The (110) surface of AgAlTeSe [Cc] (ending in Ag over Te and Ag, from the bulk band edges) was studied in r²SCAN+rVV10, where its IP equals 5.40 eV.

Within r²SCAN with HSE06 band edges, an interstitial Li atom (Liᵢ) in beta-Ga₂O₃ [C2/m, No. 12] is found to have a donor level (1+/0) below Ec of 0.03 eV.

Within r²SCAN with HSE06 band edges, Mn replacing Cu (MnCu) in delafossite CuAlO₂ [R3̄m, No. 166] is found to have a N_unpaired (q = +1) of 5, a N_unpaired (q = 0) of 4 and a N_unpaired (q = -1) of 3.

Within r²SCAN+rVV10, the (201) surface of PbSn₃Te₄ [Cmmm, No. 65] (PbSn₃Te₄-terminated, with PbSn₃Te₄ beneath) is found to have a shift of the outer Te atoms toward the vacuum, relative to the slab midplane of 0.00 Å, a shift of the outer Sn atoms toward the vacuum, relative to the slab midplane of -0.15 Å and a shift of the outer Pb atoms toward the vacuum, relative to the slab midplane of -0.11 Å.